Simulation summary

formula & space group & system & functional & calculated energy band gap [eV] & lab value \\
\hline
tetragonal LaLuAl$_{2}$O$_{6}$ & I$\bar{4}$2m, No. 121 & - & GGA-PBE & 3.86 & - \\
tetragonal ordered Zr$_{0.25}$Ti$_{0.75}$N & P4/mmm, No. 123 & - & LDA & 0.00 & - \\
tetragonal PbTiO$_{2}$S & P4/mmm, No. 123 & - & r²SCAN & 0.37 & - \\
orthorhombic HfGeSi$_{2}$O$_{8}$ & Pmm2, No. 25 & - & r²SCAN+rVV10 & 3.88 & - \\
antifluorite diiridium phosphide & - & - & GGA-PBE & 0.00 & - \\
rhombohedral ordered InGa$_{0.5}$Al$_{0.5}$O$_{3}$ & R3, No. 146 & - & GGA-PBEsol & 2.11 & - \\
BaAlGeH & P3m1 & -2.25% uniaxial strain along [0001] & GW (G0W0@PBE) & 0.93 & - \\
orthorhombic Sn$_{2}$SbVO$_{6}$ & Pmm2, No. 25 & - & LDA & 0.00 & - \\
KI & Pm-3m & - & HSE06@PBE & 4.11 & KI (rocksalt, Fm-3m): band gap 6.3 eV (80 K, direct, Γ15(3/2)-Γ1 interband threshold, optical absorption) \\
Y3TaO7 & Cmcm & - & mBJ & 4.61 & - \\
CuPt-type In$_{0.5}$Al$_{0.5}$P & - & - & HSE06@PBE & 2.05 & In0.5Al0.5P (alloy, F-43m): smallest direct gap 2.61 eV (film, 6e+17 carriers per cm³, p-type cladding layer in laser structure, photoreflectance) \\
orthorhombic WNbO$_{4}$ & Cmmm, No. 65 & (001) in-plane biaxial strain of +1.5% & r²SCAN & 0.00 & - \\
rhombohedral In$_{4}$C$_{2}$Ge & R3m, No. 160 & under an applied pressure of 3 GPa & r²SCAN & 0.00 & - \\
rutile HfO2 & P42/mnm & - & HSE06 & 5.63 & HfO2 (monoclinic, P21/c): band gap 5.8 eV \\
Mo3ReS6Se2 & P3m1, No. 156 & under biaxial strain of +3% in the (0001) plane & PBE+D3(BJ) & 0.00 & - \\
ordered InTe$_{0.5}$Se$_{0.25}$S$_{0.25}$ & - & ultrathin sheet & r²SCAN & 1.36 & - \\